RbTaF₆ (space group P312, no. 149) by DFT (PBE) → net magnetization 0.0 μB/atom
LiTiO(AsO₄) (space group Aem2, no. 39) by HSE06 hybrid DFT → computed band gap 5.3 eV
RbTl3InF7 (space group P1) by HSE06 hybrid DFT → atomic volume 21 Å³ per atom
Ni2Rh (space group Immm) by DFT (PBE) → computed band gap 0.0 eV
Ba(OH)Br·2H₂O (space group P4/nmm, no. 129) by r2SCAN+rVV10 → computed band gap 5.4 eV
FeOsO₄ (space group P2₁2₁2, no. 18) by r2SCAN+U → computed band gap 0.4 eV
Fe₂O₃ (space group C2/m, no. 12) by r2SCAN+U → formation energy -1.6 eV per atom; vs lab value: Fe2O3 (α, haematite, corundum type, R-3c): formation enthalpy -822 kJ/mol (298 K)
HfW2O8 (space group P213) by r2SCANh → computed band gap 5.3 eV
SrLuO₂Br (space group Cmcm, no. 63) by DFT (PBE) → computed band gap 2.3 eV
Mn6RuOs (space group R-3m) by r2SCAN meta-GGA → formation energy -0.1 eV per atom
chalcopyrite BeSiAs₂ (space group I4̄2d, no. 122), gap: HSE06, wavelength: 589, thickness: 500 by r2SCAN+rVV10 with independent particles and HSE06's gap → IPA optical dielectric constant 9.34
Cu2Mn2GeTe4 (space group Fmm2) by r2SCAN meta-GGA → max. AM spin splitting 0.18 eV, avg. altermagnetic splitting ΔE_avg 0.039 eV, E(lowest non-altermagnetic order) − E(lowest altermagnetic order) 2.4 meV per magnetic atom